Simulation summary

With DFT-PBE, we obtain for corundum-type In2O3 [R-3c] (remark: doubtful: it includes the strain energy of another functional's geometry) a formation energy from the elements of -1.5 eV atom⁻¹. Experimentally, it has a formation enthalpy of -925.92 kJ/mol, or -1.9193 eV/atom (α, 298 K).

Calculations on GeSc2S2Te2 [R3m] with rev-vdW-DF2 yield a formation energy from the elements of -0.5 eV atom⁻¹.